[ωB97X-D3(BJ)] gaseous Mo(EtCp)⁻, septet, anion of: (ethylcyclopentadienyl)molybdenum: Hirshfeld charge on the Mo atom = -0.41 e, Hirshfeld charge on the ethylcyclopentadienyl ligand = -0.59 e, Hirshfeld spin population on the Mo atom = 5.54, Hirshfeld spin population on the ethylcyclopentadienyl ligand = 0.46